First-principles data

formula & space group & system & method & result \\
\hline
ZrWSi(112) & Pnma, orthorhombic & - & DFT-PBEsol & work function 4.3 eV \\
Ca6N2Te3 & R-3c & - & DFT-HSE06 & calculated smallest direct gap 2.85 eV; calculated band gap with SOC 2.77 eV \\
BiAlTeO6 & P312 & - & G0W0 with spin-orbit coupling & calculated energy band gap 4.0 eV \\
SrCu2Si2(103) & I4/mmm, tetragonal & - & DFT-r2SCAN & surface formation energy 1.0 J m⁻² \\
LuInO3(11-20) & P6_3cm, hexagonal & - & band alignment in G0W0 (on r2SCAN's bands) & IP (G0W0, most stable surface) 7.19 eV; E_vac − E_CBM (G_0W_0) 3.40 eV \\
GeSCl2 & Pnna, orthorhombic & - & DFT-HSE06 & calculated energy band gap 4.4 eV \\
FeCo4Ga & C2/m, monoclinic & Si in an interstitial position (Si_i) & DFT-r2SCAN & excess volume of the cell with one added Si atom over the pristine cell 18.6 Å3; net cell magnetic moment change ΔM for one added Si atom -1.44 μB \\
RuAuBe2 & P4/mmm & - & DFT-r2SCAN & bulk modulus 180 GPa \\